Q: What does PBE give for La2PbS4 [I-42d, no. 122] (-1.5% uniaxial deformation along [110])?
A: The orientationally averaged effective hole mass (harmonic average) is 0.995 m₀, the energy difference ΔE with respect to the unstrained lattice is 0.916 meV/atom and the σ_uniaxial (tensile > 0) is -0.796 GPa.

Q: What does vdW-DF-cx give for Ti2HfMoSi4 [Pmm2, no. 25]?
A: The theoretical band gap is 0.00 eV.

Q: What does MACE-MPA-0 (machine-learned potential) give for elpasolite-type Cs2AgInF6 (-1.5% uniaxial deformation along [001])?
A: The energy difference ΔE with respect to the unstrained lattice is 0.282 meV/atom and the σ_uniaxial (tensile > 0) is -0.324 GPa.

Task: estimate the PET-MAD-S 1.6 (machine-learned potential) result for GaAl2BN4 [P3m1].
Answer: volume 9.6 A^3/atom

Q: What does SevenNet-l3i5 (machine-learned potential) give for CrN [I4/mmm, no. 139] (-2.4% uniaxial deformation along [110])?
A: The energy difference ΔE with respect to the unstrained lattice is 0.728 meV/atom and the σ_uniaxial (tensile > 0) is -1.460 GPa.

Task: estimate the PBE+D3(BJ) result for ZrPtS2Se2 [C2/m].
Answer: ⟨dNN⟩ (Zr site, 6-fold coordination) 2.596 Å

Q: What does PBEsol give for Pb2ZrSnO6 [I4mm] (on the lattice of Pb2ZrTiO6)?
A: The average nearest-neighbor distance is 2.111 Å and the ⟨dNN⟩ (Sn site, 6-fold coordination) is 2.026 Å.

Task: estimate the r2SCAN result for Na2La2Ti3O10 [I4/mmm] (at 2 GPa).
Answer: CBM effective mass 0.62 m₀